formula; case; method; remark; result
a-HfO₂ functionalized with OH at 6.7 groups/nm²; "surface O atom (bonded to Hf, and to Mo of the adsorbate; level with the adsorbate-free surface's top heavy atom) beside the adsorbed product of the step O-H* + MoO2Cl2 → O-MoO2Cl* + HCl, coverage 0.84 × 10¹⁴ cm⁻²"; r2SCAN ΔSCF on r2SCAN+rVV10 geometries; "its lab check passed, but had no case like this; one small patch, and a learned potential made the glass; the product may have lower forms"; "O 1s XPS peak position on a binding-energy scale zeroed at the adsorbate-free surface's vacuum level and calibrated with one measured line 535.54 eV; O 1s chemical shift referenced to the substrate's own O 1s line 1.19 eV; O 1s core-level shift excluding final-state screening, relative to the same line of the substrate 1.19 eV; final-state relaxation term in BE(O 1s) − BE(substrate O 1s) 0.00 eV"
SiO₂(101) (α-cristobalite, single SiOH: 4.9 nm⁻²); "O atom (in C3H10NOSi; bonded to H and Si; accepting an H bond from O, donating an H bond to O) of the adsorbed product of the step O-SiMe2(NMe2)* + H2O → O-SiMe(NMe2)(OH)* + CH4 (earlier: SiMe2(NMe2)2 binds at O-H and loses NMe2 as HNMe2), coverage 0.61 × 10¹⁴ cm⁻²"; HSE06 ΔSCF on r2SCAN+rVV10 geometries; "its lab check passed, but had no case like this; the product may have lower forms"; "O 1s XPS peak position on a binding-energy scale zeroed at the adsorbate-free surface's vacuum level and calibrated with one measured line 538.16 eV; O 1s chemical shift referenced to the substrate's own O 1s line 0.20 eV"
TiSi₂(001) (Strukturbericht C54, clean surface); "O atom (bonded to C; O-C 1.14 Å) of intact adsorbed W(CO)6, coverage 0.64 × 10¹⁴ cm⁻²"; PBEsol ΔSCF on r2SCAN+rVV10 geometries; "its lab check passed, but had no case like this; the thin slab distorts; the surface is metastable, as it has a lower form; at best metastable, as a reacted form is lower; a charge-transfer final state, so the main line may lie higher"; O 1s binding energy (referenced to the Fermi level, calibrated to one measured line) 533.11 eV
Si(100)(2×1) with 0.5 ML OH and 0.5 ML H paired on each dimer, with OH confined to one side of the row; "surface O atom (bonded to H and Si, and to B of the adsorbate; donating an H bond to O; 0.1 Å below the adsorbate-free surface's top heavy atom) beside intact adsorbed BF3, coverage 0.85 × 10¹⁴ cm⁻²"; HSE06 ΔSCF on r2SCAN+rVV10 geometries; its lab check passed, but had no case like this; O 1s XPS peak position on a binding-energy scale zeroed at the adsorbate-free surface's vacuum level and calibrated with one measured line 538.23 eV
bare a-Al₂O₃; "surface O atom (bonded to H and 2 Al; donating an H bond to F; 0.2 Å below the adsorbate-free surface's top heavy atom) beside reacted HF (split into F (on Al) and H (on O)), coverage 0.90 × 10¹⁴ cm⁻²"; HSE06 ΔSCF on r2SCAN+rVV10 geometries; "its lab check passed, but had no case like this; one small patch, and a learned potential made the glass; other products may be lower"; "O 1s XPS peak position on a binding-energy scale zeroed at the adsorbate-free surface's vacuum level and calibrated with one measured line 538.13 eV; O 1s chemical shift referenced to the substrate's own O 1s line 1.31 eV"
clean Mo(110); "O atom (in MoO2; bonded to Mo, and to 3 Mo of the surface) of the adsorbed product of the step MoO2Cl* → MoO2* + Cl* (earlier: MoO2Cl2 dissociates at its bond to Cl), coverage 0.89 × 10¹⁴ cm⁻²"; r2SCAN ΔSCF on r2SCAN+rVV10 geometries; "its lab check passed, but had no case like this; the product may have lower forms"; O 1s binding energy (referenced to the Fermi level, calibrated to one measured line) 530.85 eV